DFT results

AgAuCuVTe4 (space group P222) / GGA-PBEsol / formation energy -0.15 eV/atom
monoclinic Be₃ZnSe₃Te (space group No. 6) / PET-OMat-S (machine-learned potential) / formation energy -0.61 eV/atom
tetragonal CaZnW₂O₈ (space group No. 82) / r2SCAN meta-GGA / formation energy -2.41 eV/atom
trigonal TiSiC₂ (space group No. 156) / OFR2 / formation energy -0.21 eV/atom